| compound | symmetry | theory | reflectance at 450 nm [%] | reflectance at 550 nm [%] | reflectance at 633 nm [%] | reflectance at 650 nm [%] |
|---|---|---|---|---|---|---|
| CaTa2Al4 | I4/mmm | r2SCAN meta-GGA | 45 | 51 | 50 | 50 |